DFT results

With Boltzmann equation in r2SCAN, we obtain for HfO8Sr6 (Fm-3m, cubic) a ratio of coherence conductivity κ_c to total lattice thermal conductivity κ_L at room temperature (BTE with the r2SCAN functional) of 6.78 %, a max/min LTC anisotropy at room temperature (DFT-r2SCAN + BTE) of 1.00, a lowest directional κ_L at room temperature (r2SCAN, phonon BTE) of 4.83 W/m-K, a mean relative phonon linewidth at room temperature (r2SCAN) of 2.7 % and a lattice thermal conductivity (κ_xx + κ_yy + κ_zz)/3 at room temperature in r2SCAN of 4.83 W/m-K.